Calculated properties

amorphous InGaZnO_x (In/Ga/Zn molar ratio 3/1/1), O atom (bonded to 1 In and 2 Ga; 3.02 Å from the defect) at an O vacancy with one H 2.9 Å away (charge -1; as H on metal; the missing O was bonded to 2 In, 1 Ga and 1 Zn; the metals nearest to the vacant site are In at 1.4 Å, Ga at 1.7 Å, In at 2.5 Å, Zn at 2.5 Å and In at 3.6 Å) by HSE06 on r²SCAN geometries (remark: such values missed their lab check; a learned potential made the glass; metals trap two of the electrons, and in HSE06 such forms are almost never as stable as charge +1) → C_Q(¹⁷O) 5.21 MHz
amorphous Ga-Zn-O with Ga:Zn = 1:1, O atom (bonded to 1 Ga and 3 Zn; 3.66 Å from the defect) at interstitial H (charge +1; as a hydroxyl; nearest metals Ga at 2.4 Å, Zn at 2.4 Å, Ga at 2.7 Å, Ga at 2.7 Å and Zn at 2.9 Å) by r²SCAN (remark: not checked against measurements; a learned potential made the glass; includes a lasting rearrangement of the glass; without the cell's charged background, about 0.2 eV higher per unit of positive charge; with the core hole its sign may differ) → initial-state contribution to the O 1s binding energy shift from the average over O atoms in the defect-free film 0.27 eV, O 1s BE shift (initial state only, same atom, defective minus pristine) 0.03 eV
amorphous In-Ga-Zn oxide (In:Ga:Zn = 3:1:2), Zn atom (bonded to 5 O; 3.77 Å from the defect) at interstitial H (charge +1; as a hydroxyl; nearest metals Zn at 2.5 Å, In at 2.5 Å, In at 2.8 Å, In at 2.9 Å and Ga at 2.9 Å) by HSE06 on r²SCAN geometries (remark: such values missed their lab check; a learned potential made the glass) → C_Q(⁶⁷Zn) 27.5 MHz
wurtzite GaN, Li-S pair (Li(Ga)–S(N)), charge +1, spin 1, about Cs symmetry, nucleus: S with 3 Ga at 2.26 to 2.29 Å and 1 Li at 2.29 Å, part of the defect, 3.13 Å from the atom with the most spin by r²SCAN on HSE06 geometries → ³³S quadrupolar coupling constant C_Q 4.99 MHz, atomic spin population (Voronoi partitioning) 0.085 electrons
Ru(acac)2(CO)2* → Ru(acac)(CO)2* + acac* on Ru(10-15) with 5.9 Si nm⁻² preadsorbed, 1.69 nm² cell, acac: acetylacetonate by harmonic transition-state theory on optB88-vdW//rev-vdW-DF2 (remark: the same calculation in rev-vdW-DF2 missed its lab check on clean surfaces' barriers; DFT didn't follow the whole path; may be too fast, as any rise to the separated fragments isn't counted) → log10 of the forward rate constant in s⁻¹ at 200 °C 5.3, log10 of the forward rate constant in s⁻¹ at 300 °C 6.7, log10 of the forward rate constant in s⁻¹ at 400 °C 7.7, log10 of the reaction probability per gas-surface collision at 300 °C 0.0
cubic NbC (Fm-3m, No. 225), Pd diffusion by exchange with a vacancy, on C's site, paired with a vacancy of C by r²SCAN (remark: not checked against measurements) → binding energy of the solute–vacancy pair (positive values mean binding) -0.02 eV
magnesium-doped Hf0.5Zr0.5O2 in the polar Pca2_1 phase, Mg on 6.25% of cation sites with compensating V_O on 3.12% of O sites, (111) film at -2% biaxial strain, one quasi-random Hf15Zr15Mg2O62 cell, single domain, axis 1 the long one and 3 along the polarization as counted from fluorite by r²SCAN+rVV10 (remark: not checked against measurements) → clamped-film piezoelectric coefficient d33,f along the film normal -3.48 pm/V
ZrO2(-111) (monoclinic, clean surface), ordered monolayer of the phosphonic acid C12H24F3O3P (R-PO(OH)2 → RPO3H* + H*, R = 12,12,12-trifluorododecyl, H* on a surface anion), 4.51 molecules per nm², 2 per cell by rev-vdW-DF2 (remark: a proton has passed between the heads, so the equation gives their average form) → number of tail bonds in the gauche conformation 0 per cell, mean number of surface anchoring bonds 1.5 per molecule, average length of the bonds between the molecule's oxygen and surface zirconium 2.18 Å
ordered In0.5Ga0.5As, recoil event initiated on the arsenic sublattice, CuAu-ordered zinc blende structure, bonded to 2 Ga and 2 In, 144-atom cell at 0 K, kicked about 3° off [111], 70° from pointing at a bonded neighbour, on a line that passes 2.2 Å from the As atom 3.3 Å ahead, one trajectory after a recoil of 9.95 eV by r²SCAN molecular dynamics → recoil atom displacement after 7.44 fs 0.37 Å, recoil atom displacement after 9.72 fs 0.49 Å, recoil atom displacement after 12.04 fs 0.60 Å, recoil atom displacement after 19.2 fs 0.93 Å, recoil atom displacement after 26.71 fs 1.27 Å, recoil atom displacement after 40.22 fs 1.82 Å
gas-phase OA reaction Ir(C2H4)(acac) + CH4 ⟶ IrH(C2H4)(acac)(CH3), acac: acetylacetonate by ωB97X-D3(BJ) → r_C–H (broken bond, product geometry) 2.19 Å, C–H Mayer bond order in the product (broken bond) 0.06, distance between the newly bonded Ir and C atoms in the product 2.06 Å, MBO of the newly formed Ir–C bond in the product 0.99, distance between the newly bonded Ir and H atoms in the product 1.52 Å, MBO of the newly formed Ir–H bond in the product 0.94
Q³ α-cristobalite SiO2(101) surface (4.9 SiOH nm⁻²), band of the bend of OH bonded to Hf and Si (one mode per cell) at the reacting site after the step O-HfCl3* + H2Se → O-HfCl2(SeH)* + HCl (earlier: HfCl4 binds at O-H and loses Cl as HCl), 1.6 nm² cell by GGA-PBEsol (remark: such values missed their lab check in r2SCAN+rVV10; the product may have lower forms) → harmonic vibrational frequency 1132 cm^-1
amorphous InGaZnO_x (In/Ga/Zn molar ratio 1/3/6), Zn atom (bonded to 3 O; to 4 O without the defect; 2.60 Å from the defect) at an O vacancy holding one H (charge +1; as H on metal; the missing O was bonded to 2 Ga and 1 Zn; nearest metals Ga at 1.8 Å, Ga at 1.8 Å, Zn at 2.6 Å, Zn at 3.2 Å and Ga at 3.4 Å) by r²SCAN (remark: such values missed their lab check; a learned potential made the glass) → C_Q(⁶⁷Zn) 55.7 MHz, EFG tensor asymmetry 0.38